{"compound": "the reaction cyclo[CH2CH2CH2CH2CH]* → cyclo[CH2CH2CH2CHCH]* + H* on Si-terminated HfSi(210) (axes b < c < a)", "method": "r2SCAN+rVV10//rev-vdW-DF2", "remark": "the same calculation in rev-vdW-DF2 missed its lab check", "activation barrier from the adsorbed reactant [eV]": 0.46}
{"compound": "the reaction CH4* → CH3* + H* on Mo(321)", "method": "optB88-vdW//rev-vdW-DF2", "remark": "the same calculation in rev-vdW-DF2 missed its lab check", "activation barrier from the adsorbed reactant [eV]": 0.62, "energy of the transition state relative to the gas-phase reactant [eV]": 0.37}
{"compound": "dissociation of adsorbed HCHO into HCO* and H* on Si-terminated t-MoSi2(112) (tetragonal)", "method": "optB88-vdW//rev-vdW-DF2", "remark": "the same calculation in rev-vdW-DF2 missed its lab check", "activation barrier from the adsorbed reactant [eV]": 1.23, "energy of the transition state relative to the gas-phase reactant [eV]": -0.59}
{"compound": "Ti(HCl)(NH)Cl3(a) → Ti(NH)Cl3(a) + HCl(a), TiN(100), N/Ti termination", "method": "rev-vdW-DF2", "remark": "this method missed its lab check; freeing the products takes more than this barrier; only an estimate, as no saddle converged; a reactant or product has no intact minimum", "activation barrier from the adsorbed reactant [eV]": 0.14}